When a neutral vacancy on the cerium sublattice (V_Ce) in NaCeSe2 (space group #166) (28-atom cell) is calculated with GGA-PBEsol, the mean outward shift of the defect site's first shell of neighbours is 0.171 Å and the largest shift of a host atom is 0.199 Å.

When a neutral F interstitial in Mg3CdZn2O6 (space group C222) (24-atom cell, from the pure elements) is calculated with r2SCAN meta-GGA, the formation energy is -0.3 eV.

We ran HSE06+D3(BJ) on a germanium-for-oxygen substitution (Ge_O) (2-fold site) in copper metasilicate (space group #51) (1 in 24) (remark: not the ground state; doubtful: it includes the strain energy of another functional's geometry) and found that its substitution energy is 7.9 eV.

We ran PBEsol+SOC on a sheet of TaMn2S6 (space group C2/m) (1 layer) and found that its work function is 5.5 eV.

We ran GGA-PBEsol on the (100) surface of PuIr2Si2 (space group P4/nmm) (8.2 Å film) (remark: not the ground state) and found that its density of states within about 0.2 eV of the Fermi level is 2.101 states/eV per atom, its spin polarisation near the Fermi level is 77.20 % and its largest spin moment on one atom is 4.995 μB.

When FeBi2 (space group #140) is calculated with GGA-PBEsol, the lowest optical phonon at the zone centre (negative if imaginary) is -35.13 cm⁻¹.

We ran GGA-PBEsol on a selenium-for-vanadium substitution (Se_V) in wakefieldite (yttrium orthovanadate) (1 in 6) and found that its substitution energy is 7.6 eV.

When a vanadium-for-tin substitution in copper barium tin selenide (space group #40) (1 in 4) is calculated with r2SCAN meta-GGA, the substitution energy is -0.7 eV.

We ran r²SCAN+SOC on Mg4Bi3 (space group #220) and found that its formation energy is -0.2 eV per atom.

When a neutral vacancy on the carbon sublattice (v_C) (next to 6 Ta) in HfTa2VC3 (space group #160) (28-atom cell, from the pure elements) is calculated with r2SCAN meta-GGA, the formation energy is 0.5 eV.

When the CrFe2Al (110) surface (space group #123) (7.8 Å film) is calculated with rev-vdW-DF2, the net magnetic moment is 0.0 μB per atom.

We ran r²SCAN+rVV10 on a neutral silicon-on-scandium antisite defect (Si_Sc) in V-phase Sc2AlSi2 (30-atom cell) and found that its density of states within about 0.4 eV of the Fermi level is 0.372 states/eV per atom.

We ran MS-PBEl on TaNbAgS4 (space group P3m1) and found that its density of states within about 0.2 eV of the Fermi level is 0.392 states/eV per atom.

We ran r²SCAN+rVV10 on Sn4Zn4Te5Se3 (space group #35) and found that its refractive index at 193 nm is 1.402 and its extinction coefficient at 193 nm is 2.056.

We ran HISS on a tungsten-for-molybdenum substitution (W_Mo) (8-fold site) in Nb4Mo3Ru7 (space group #10) (1 in 6) and found that its density of states within about 0.4 eV of the Fermi level is 0.342 states/eV per atom.

When the FePt2Ni (100) surface (space group #119) (7.4 Å film) is calculated with r²SCAN+rVV10, the surface energy is 2.6 J/m².

When a tin-for-arsenic substitution (Sn_As) (6-fold site) in BaAs2O6 (space group #15) (1 in 8) is calculated with r2SCAN meta-GGA, the lattice constant a is 7.399 Å, the lattice constant b is 18.07 Å, the lattice constant c is 5.132 Å, the mean distance from the doped site to its 6 nearest neighbours is 2.067 Å and the change in volume per atom is 2.381 %.

We ran PET-OMat-S (machine-learned potential) on an indium-for-thallium substitution (In_Tl) in thallium monotelluride (space group #15) (1 in 16) and found that its substitution energy is 0.2 eV.

When N substituting for C (next to 6 Ti) in TaNb4Ti2C7 (space group R-3m) (4.76% N) is calculated with r²SCAN+rVV10+SOC, the density of states within about 0.4 eV of the Fermi level is 0.313 states/eV per atom.

We ran GGA-PBEsol on a neutral H interstitial in V3NiO8 (space group C2) (24-atom cell) (remark: doubtful) and found that its density of states within about 0.4 eV of the Fermi level is 0.386 states/eV per atom and its spin polarisation near the Fermi level is -66.76 %.

When Si substituting for Al (site 1 of 3) in La2PdCu3Al4 (space group P-4m2) (1 in 16) is calculated with SevenNet-0 (machine-learned potential), the substitution energy is -0.1 eV.

When ScNaNbVO7 (space group #1) is calculated with LDA+U (remark: doubtful: it includes the strain energy of another functional's geometry), the energy of mixing from ScNaV2O7 and ScNaNb2O7 in the C2 structure is 3.411 meV/atom.

When NbRu5Si4 (space group #123) is calculated with HSE06 hybrid DFT (remark: doubtful: it includes the strain energy of another functional's geometry), the formation energy is -0.8 eV per atom.

When a neutral hydrogen interstitial (H_i) in Mg3Zr (space group #123) (32-atom cell, Zr-rich) is calculated with PET-MAD-S 1.6 (machine-learned potential), the formation energy is -0.7 eV.